formula & space group & method & result \\
\hline
PtNi3S6 & R32 & PET-OMat-S (machine-learned potential) & polycrystalline transverse sound velocity 2.676 km/s; Debye temperature from elastic constants 357.5 K \\
MgSn$_3$S$_4$ & R$\bar{3}$m & DFT (r2SCAN) & computed bandgap energy 0.00 eV \\